Computed values

Cs1 Cu1 S4 (space group P212121) | DD-r²SCANH | calculated widest band gap in the vicinity of the Fermi level 3.343 eV | calculated HOMO-LUMO gap 3.343 eV
Bi4 O11 Ta2 (space group P-1), Ge atom occupying a Ta lattice site (site 2 of 2), 1/4 substitution | HISS | calculated widest band gap in the vicinity of the Fermi level 2.789 eV | calculated HOMO-LUMO gap 1.272 eV | total spin magnetic moment of the cell 1 μB | largest single-site spin moment (m_max) 0.233 μB
Ga1 In5 P4 Sb2 (space group C222), neutral antisite Sb on the P sublattice, supercell of 24 atoms | HSE12 | calculated widest band gap in the vicinity of the Fermi level 1.213 eV | calculated HOMO-LUMO gap 1.213 eV
Cu1 La1 Se2 (space group P21/c), P atom occupying a Se lattice site (5-fold site), x_P = 12.5% | HSE06 | calculated widest band gap in the vicinity of the Fermi level 1.331 eV | calculated HOMO-LUMO gap 0.000 eV